| Compound | Symmetry | Case | Functional | Remark | Theoretical largest energy gap near the Fermi level [eV] | Theoretical E_gap (HOMO-LUMO) [eV] | Largest atomic spin magnetic moment [Bohr magnetons] |
|---|---|---|---|---|---|---|---|
| MnLaF5 | C2/c, no. 15 | neutral F vacancy defect (next to 1 La and 1 Mn), 28-atom supercell | HSE12 | not the ground state | 3.344 | 1.614 | 4.452 |